DFT results

crystal  symmetry  method  remark  energy of mixing from HfN and TiN in the Fm-3m structure [meV/atom]
cubic Hf<sub>3</sub>TiN<sub>4</sub>  Pm-3m  LDA  doubtful: it includes the strain energy of another functional's geometry  21.12
cubic HfTi<sub>3</sub>N<sub>4</sub>  Pm-3m  PBEsol  doubtful  36.58